Calculated properties

(10-10) face of GaN with no adsorbed species, recoil ejection of N from the surface, kick 50° from the outward normal at a random open azimuth to the N atom, which has 3 N-Ga bonds to the surface and is outermost, 0.99 nm² cell at 0 K, one trajectory after a recoil of 8.592 eV by r²SCAN molecular dynamics -> highest force resisting the escape of N from the surface 3.56 eV/Å, height of the N atom above its initial position when the force peaks 1.02 angstrom, trajectory angle to the surface normal upon detachment of the nitrogen 58 deg, parallel kinetic energy E<sub>∥</sub> of N on clearing the surface 1.00 eV, slab kinetic energy as the N atom clears the surface 0.63 eV, greatest atomic displacement in the substrate at the instant the recoiling N escapes 0.46 angstrom